Simulation summary

PbGe$_{14}$Si in P3m1 / TASK / density of states within about 0.4 eV of the Fermi level: 0.065 states/eV per atom
TiCoNiAl in P4222 / LDA / density of states within about 0.4 eV of the Fermi level: 0.856 states/eV per atom
Fe2CoNiB4 in Cm / TM / density of states within about 0.4 eV of the Fermi level: 0.426 states/eV per atom / spin polarisation near the Fermi level: -7.79 % / largest spin moment on one atom: 1.054 μB
W$_{18}$O$_{49}$ in P2/m, +1.5% equibiaxial strain in (001) / PBEsol / density of states within about 0.4 eV of the Fermi level: 0.192 states/eV per atom / energy relative to the unstrained cell: 8.798 meV/atom / mean in-plane stress, positive in tension: 6.963 GPa